Formula, Method, Static dielectric constant used in AMSET, Effective polar-mode energy E_po [meV]
wurtz-stannite Li2CdSnS4, phonons at Γ and the response to a field (r²SCAN), 7.5, 37